First-principles data

| compound | space group | system | theory | remark | result |
|---|---|---|---|---|---|
| Bi₂Ge₃O₉ | #176 | substitutional carbon on the oxygen site (C_O) (next to 1 Ge), 1 in 18 | DFT (PBEsol) | doubtful | theoretical largest gap near EF 0.904 eV |
| PtS | #225 | - | GFN1-xTB (tight binding) | - | near-Fermi-level density of states (DOS, window half-width ≈ 0.4 eV) 0.642 states/eV per atom; elastic stiffness coefficient c11 248.8 GPa; elastic stiffness coefficient c12 120.3 GPa; elastic stiffness coefficient c44 -7.70 GPa |
| La₂NSeF | #12 | (110) surface, 15.1 Å film | HISS | - | ionisation energy 5.20 eV |
| KUF₆ | #148 | (112̄0) surface, 7.7 Å film | HSE06 hybrid DFT | - | largest single-site spin moment (m_max) 0.845 μ_B |
| L12 TaCo3 | Pm-3m | Sb substituting for Ta, 25% Sb | WC | - | near-Fermi-level density of states (DOS, window half-width ≈ 0.4 eV) 1.172 states/eV per atom |
| CaPb₂Te₃ | #164 | (112̄0) surface, 11.3 Å film | r2SCAN+SOC | - | electron affinity (EA) 4.11 eV |
| Pt3Cu2Al10 | I4/mmm | Zn substituting for Cu, 1 in 4 | r2SCAN+rVV10 | - | near-Fermi-level density of states (DOS, window half-width ≈ 0.4 eV) 0.344 states/eV per atom |
| BaZrO3 | I4/mcm | C substituting for O (6-fold site), 4.17% C | PBEsol+SOC | - | cell spin magnetic moment 2 μ_B; largest single-site spin moment (m_max) 0.670 μ_B; maximum absolute site-resolved orbital moment m_orb 0.001 μ_B |
| RuPt | #166 | - | PBEsol+DMFT | - | maximum PM-phase persistent d-shell moment 0.249 μ_B; largest instantaneous d-shell magnetic moment 1.617 μ_B; quasiparticle mass enhancement factor m*/mb 1.187 |
| TaW₄N₅ | #187 | substitutional selenium on the nitrogen site (Se_N) (site 1 of 3), 1 in 20 | vdW-DF3-opt1 | doubtful: the cells may differ in a second way, such as a distortion that only some of them made, so their differences needn't come from the stated change | near-Fermi-level density of states (DOS, window half-width ≈ 0.4 eV) 0.420 states/eV per atom |
| K2ZnO2 | Ibam | neutral Li interstitial, 30-atom cell, from the pure elements | DFT (PBEsol) | - | formation energy 1.27 eV |
| TiVSi₄ | #12 | (001) surface, 7.1 Å film | DFT-LDA | doubtful: it includes the strain energy of another functional's geometry | surface formation energy 1.74 J/m² |
| ordered Hf₀.₅Ti₀.₅Cr₂ | #216 | neutral hafnium on the titanium site (Hf_Ti), 24-atom cell, from the pure elements | SevenNet-l3i5 (machine-learned potential) | - | formation energy 0.03 eV |
| In₃SbS₆ | #11 | substitutional lead on the antimony site (Pb_Sb), 1 in 4 | DFT (PBEsol) | - | substitution energy E_sub 0.31 eV |
| La3Pd2Si2N3 | I4/mmm | (100) surface, 7.7 Å film | HSE06 hybrid DFT | - | work function Φ 2.79 eV |
| Au₃In₅Sn | #44 | (100) surface, 9.2 Å film | vdW-DF3-opt1 | doubtful | near-Fermi-level density of states (DOS, window half-width ≈ 0.2 eV) 0.423 states/eV per atom |